DFT results

We ran r²SCAN+D3(BJ)-ATM on Ta<sub>2</sub>Ir<sub>2</sub>AlSb [I-42d, #122] and found that its calculated electronic band gap is 0.80 eV.

When Ba2Ag2S2Se [C2/m] is calculated with HSE06, the calculated electronic band gap is 2.00 eV.